[r2SCAN] AlB2-type DyGa2: Fermi-level DOS projected onto Dy 5d orbitals (per eV per Dy atom) = 0.69, Fermi-level DOS projected onto Ga 4s orbitals (per eV per Ga atom) = 0.011, Fermi-level DOS projected onto Ga 4p orbitals (per eV per Ga atom) = 0.16